Simulation summary

Q: What does ωB97X-D3(BJ) give for the gas-phase ligand exchange RuCl4 + AlH(CH3)2 → RuHCl3 + Al(CH3)2Cl?
A: The Al–Cl internuclear separation for the new bond in the second-listed product is 2.11 angstrom, the Mayer bond order of the second product's new aluminum–chlorine bond is 1.14 and the charge on the aluminum centre in the second product by Hirshfeld partitioning is 0.58 e.

Q: What does ωB97X-D3(BJ) give for an intermediate of the gas-phase ligand exchange Ni(tmeda)Cl2 + AlI3 → Ni(tmeda)ClI + AlClI2 (triplet, with both the old and the new bonds; tmeda: tetramethylethylenediamine)?
A: The Al-Cl internuclear distance for the bond formed in going from reactants to products is 2.18 angstrom and the Al-Cl Mayer bond order (bond formed by the reaction) is 0.88.